We ran r2SCAN meta-GGA on orthorhombic CuGe₂As₃ (space group Imm2) and found that its DOS within ~0.2 eV of EF is 0.090 states/eV per atom.

When rhombohedral Sr₂AuP (space group R-3m) is calculated with M06-SX, the mean atomic volume is 32.1 Å³/atom.